Computed values

Stillinger-Weber (force field) predicts that ordered HgSe0.25Te0.375S0.375 (Pm, no. 6) has a bulk modulus of 51 GPa.